First-principles data

| Compound | Space group | Case | Theory | Calculated energy gap [eV] |
|---|---|---|---|---|
| SnTeSe | P-3m1, No. 164 | (4,4) superlattice | N12-SX | 0.0 |